monoclinic Cr2NbO6 in C2/m | r2SCAN+U | volume per atom 10.4 Å^3/atom
hematite (Fe2O3) | DFT (r2SCAN) | maximum local magnetic moment 3.70 μB | μ_0M_s 0.00 T | energy change from FM to the most stable non-FM ordering -398 meV per magnetic atom [measured: ordered moment = 4.9 μB (hematite, for Fe, bulk), saturation magnetisation = 0.00276 T (hematite (α), weak moment from spin canting)]
half-Heusler ZrNiSn in F-43m | DFT-PBE | heat of formation -0.69 eV per atom
CsCl3 in P4/mmm | DFT (r2SCAN) | theoretical density 2.44 g/cm³ | decomposition energy ΔEd (compound minus competing phases) 54 meV/atom | E_coh 2.34 eV per atom
Sr2CuGaO3S in P4/nmm | DFT (r2SCAN) | heat of formation -2.21 eV per atom
tetragonal HgCd2F6 in I4/mmm | hybrid DFT (HSE06) | calculated direct gap Eg^dir 4.01 eV | theoretical density 7.31 g/cm³ | decomposition energy ΔEd (compound minus competing phases) 2 meV/atom
LuOF in P4/nmm | hybrid DFT (HSE06) | calculated electronic band gap 6.25 eV
rutile PtO2 | r2SCAN+rVV10 | heat of formation -0.63 eV per atom [measured: PtO2 (phase not stated): formation enthalpy = -134 kJ/mol (298 K)]